| formula | symmetry | system | theory | remark | result |
|---|---|---|---|---|---|
| Ca2La2Ru | P4/mmm | neutral Ca vacancy (12-fold site), 30-atom cell | r²SCAN+SOC | - | electronic density of states near the Fermi level (within about 0.4 eV) 0.932 states/eV per atom |
| Ba2LiOsO6 | Fm-3m | neutral Li-on-Os antisite, 40-atom cell | r2SCAN | - | electronic density of states near the Fermi level (within about 0.4 eV) 0.449 states/eV per atom |
| Au2GeSb | R-3m | neutral Sb vacancy, 28-atom cell | MS-PBEl | doubtful: the cell's symmetry or starting geometry may have kept it from a lower structure | electronic density of states near the Fermi level (within about 0.4 eV) 0.501 states/eV per atom |
| monoclinic SrCa2LaIr | P2/m | Fe at the Ir position, 1 in 6 | HSEsol | - | electronic density of states near the Fermi level (within about 0.4 eV) 0.617 states/eV per atom; spin polarization near EF -0.24 %; largest local magnetic moment (spin contribution) 3.108 μB |
| tetragonal LaCu2F8 | I422 | neutral Cu monovacancy, 33-atom cell | LDA | - | electronic density of states near the Fermi level (within about 0.4 eV) 0.444 states/eV per atom; total spin moment ms of the cell 0.000 μB; largest local magnetic moment (spin contribution) 0.000 μB |
| tetragonal LaRh2ZnSi | P4/nmm | - | HSE06 | - | electronic density of states near the Fermi level (within about 0.4 eV) 0.329 states/eV per atom |
| VPt2S6 | P-3m1 | Cr substituting for V, 1 in 4 | EV93 | - | electronic density of states near the Fermi level (within about 0.4 eV) 0.298 states/eV per atom; spin polarization near EF 69.19 %; total spin moment ms of the cell 5.332 μB; largest local magnetic moment (spin contribution) 2.770 μB |
| tetragonal Ta2Se | P4/nmm | W at the Ta position (14-fold site), 1 in 16 | vdW-DF-cx | - | electronic density of states near the Fermi level (within about 0.4 eV) 0.590 states/eV per atom |
| La2PtPdP2 | P-6m2 | - | optB86b-vdW | - | electronic density of states near the Fermi level (within about 0.4 eV) 0.393 states/eV per atom |
| YZnGa5 | P4/mmm | - | PBEsol | - | electronic density of states near the Fermi level (within about 0.4 eV) 0.343 states/eV per atom |
| rhombohedral Li5Tl2 | R-3m | In at the Tl position, 1 in 8 | LDA | - | electronic density of states near the Fermi level (within about 0.4 eV) 0.355 states/eV per atom |
| orthorhombic Ag14GaSn | Amm2 | - | LDA | - | electronic density of states near the Fermi level (within about 0.4 eV) 0.285 states/eV per atom |
| orthorhombic Ba3SrZn8Al2Sn6 | Fmm2 | - | r2SCAN | doubtful | electronic density of states near the Fermi level (within about 0.4 eV) 0.237 states/eV per atom |
| RbVSe2 | Fddd | neutral V vacancy (site 2 of 2), 32-atom cell | r2SCAN | - | electronic density of states near the Fermi level (within about 0.4 eV) 0.332 states/eV per atom; spin polarization near EF -3.06 %; total spin moment ms of the cell 6.19 μB; largest local magnetic moment (spin contribution) 1.540 μB |
| tetragonal Ti10Mn8FeRu | I4/mmm | - | r2SCAN | doubtful | electronic density of states near the Fermi level (within about 0.4 eV) 0.813 states/eV per atom; spin polarization near EF -63.19 %; largest local magnetic moment (spin contribution) 2.150 μB; mixing enthalpy with respect to P4/mmm Ti5Mn4Fe and P4/mmm Ti5Mn4Ru 2.658 meV per atom |
| orthorhombic Au3Bi3In2 | Pmmm | - | PBEsol | - | electronic density of states near the Fermi level (within about 0.4 eV) 0.450 states/eV per atom |